Calculated properties

[r2SCAN meta-GGA] monoclinic AlGe (space group Cm): absorption of a small sphere in water (400 to 700 nm) = 6.1 μm²/μm³, absorption of a small sphere in water (700 to 1350 nm) = 3.6 μm²/μm³
[r2SCAN meta-GGA] Ba3MgIr2O9 (space group P-3m1): states at Fermi level with spin-orbit coupling = 0.23 per eV per atom
[r2SCAN+rVV10] orthorhombic C4H4CuN3O3 (space group Pnma): mean Bader charge (Cu) = 0.84 e, mean Bader charge (C) = 0.52 e, mean Bader charge (O) = -0.57 e, mean Bader charge (N) = -0.58 e, mean Bader charge (H) = 0.13 e
[r2SCAN+U] monoclinic Co4InO8 (space group C2/m): electron mass (along a) = 4.6 m_e, electron mass (along b) = 7.0 m_e